r²SCAN gives dicobalt boride [#140] an ε2 at 3 eV excluding the intraband (Drude) term of 21 and an ε2 at 5 eV excluding the intraband (Drude) term of 7.7.